Computed values

| formula | space group | case | method | remark | result | observed |
|---|---|---|---|---|---|---|
| ordered InSb0.5As0.5 | P-4m2 | - | r²SCAN+rVV10 | - | Δa/a0 in percent at a ΔV/V0 of 1% 0.34; Δc/c (%) per 1% ΔV/V 0.33 | - |
| Y4AsP2S | P2/m | - | r2SCAN | - | electron-phonon resistivity at 300 K 16.0 μΩ-cm | - |
| Mg2InSbN4 | Pmn21 | - | r2SCAN | - | powder d_eff 2.56 pm/V; d_max for E(2ω) ∥ E(ω) 3.62 pm/V; nonlinear optical Miller delta δM 0.029 pm/V | - |
| In2S3 | I4_1md | - | r²SCAN and r²SCAN+rVV10 | - | ordinary refractive index 2.118; refractive index for light polarized along the c axis 2.085 | In2S3 (γ, P-3m1): refractive index 2.84 (300 K, Sb-doped), refractive index 3.06 (300 K, As-doped) |
| BiIn2Te4 | P4/nnc | - | HSE06 | - | high-frequency dielectric constant 10.2; index of refraction (n) 3.19; double refraction 0.113; reflectance in the transparent region below the gap 0.273; electronic part of the polarisability (αel) 45.4 Å³ per formula unit | - |
| PdSe6Br2 | P-1 | mobile electrons | HSE06 + spin-orbit coupling | - | maximum power factor divided by relaxation time at 300 K 23 ×10¹⁰ W/(m K² s); maximum power factor divided by relaxation time at 600 K 43 ×10¹⁰ W/(m K² s); maximum power factor divided by relaxation time at 900 K 50 ×10¹⁰ W/(m K² s) | - |
| MnCoMg6O8 | P4/mmm | at a temperature of 300 K | r²SCAN+U | - | lattice contribution to the thermal conductivity parallel to a 26 W m⁻¹ K⁻¹; κ_lat (b axis) 26 W m⁻¹ K⁻¹; lattice part of the thermal conductivity along c 26 W m⁻¹ K⁻¹ | - |
| TiCrLaCaO6 | Pc | - | r²SCAN+U and HSE06 | signs depend on the cell's orientation | d11 1.6 pC/N; d12 -0.9 pC/N; d13 -0.9 pC/N; d15 -2.0 pC/N; d24 0.9 pC/N; d26 0.1 pC/N | - |